monoclinic LaNiAl11 (space group C2/m)
functional: r²SCAN
rigidity modulus: 41.3 GPa
tensile modulus: 107 GPa
Poisson's coefficient ν: 0.30
calculated density: 3.73 g/cm3
incompressibility K: 87.2 GPa
universal elastic anisotropy index: 0.78

rhombohedral Zr2Rh3Si (space group R-3m)
functional: r²SCAN
elastic stiffness constant C11: 363 GPa
elastic stiffness constant C12: 116 GPa
elastic stiffness constant C13: 133 GPa
elastic stiffness constant C33: 358 GPa
elastic stiffness constant C44: 56.6 GPa
elastic stiffness constant C14: 0.7 GPa

Heusler Fe2CrGa
functional: r²SCAN
color coordinate L*: 79
a* (CIELAB colour): 3
CIELAB b*: 0.00
C*ab: 3

tetragonal Ba2AmZrO6 (space group P4/mmm)
functional: r²SCAN
shortest Zr–O bond length: 2.09 Å
shortest Am–O bond length: 2.13 Å
shortest Ba–O bond length: 3.04 Å

tetragonal AgGaAl2 (space group P4/mmm)
functional: r²SCAN
Im ε_inter at ħω = 3 eV: 9.4
Im ε_inter at ħω = 5 eV: 1.8

CaPdP (space group P-6m2)
functional: r²SCAN
intraband plasma frequency: 5.18 eV
rms electron group velocity at EF: 6.79 ×10⁵ m/s
ρλ: 14.9 ×10⁻¹⁶ Ω m²
lowest plasma frequency ωp: 0.70 eV
maximum plasma frequency: 6.32 eV
ρλ product along the best axis: 10.0 ×10⁻¹⁶ Ω m²

tetragonal Hf2Ru5InB2 (space group P4/mbm)
functional: r²SCAN
D(EF) with spin-orbit interaction: 0.63 per eV per atom

orthorhombic (H3O)Fe(AsF6)2F (space group Pnma)
functional: r²SCAN+U+rVV10
volume per atom: 11.4 Å³/atom